compound; symmetry; functional; remark; mixing energy relative to GeO2 and ZrO2 in the Pbcn structure [meV atom⁻¹]
Zr3GeO8; P-43m, No. 215; SCAN; doubtful: it includes the strain energy of another functional's geometry; -49.80